Computed values

## amorphous Al3Ir, melt-quenched
PBEsol results
remark: a learned potential made the glass
typical Ir–Ir nearest-neighbor distance: 3.05 angstrom
typical interatomic distance from iridium to the closest aluminum: 2.46 angstrom
typical Al–Al nearest-neighbor distance: 2.66 angstrom

## amorphous IrSi (a-IrSi), melt-quench model
PBEsol results
remark: a learned potential made the glass
typical Ir–Ir nearest-neighbor distance: 2.78 angstrom
typical interatomic distance from iridium to the closest silicon: 2.35 angstrom
typical Si–Si nearest-neighbor distance: 2.67 angstrom